DFT results

ωB97X-D3(BJ) predicts that gaseous WCp(CO)2(NO)⁻ (doublet, anion of: dicarbonyl(cyclopentadienyl)(nitrosyl)tungsten) has an angle between the W–Cp centroid vector and the W–N bond of 121 °.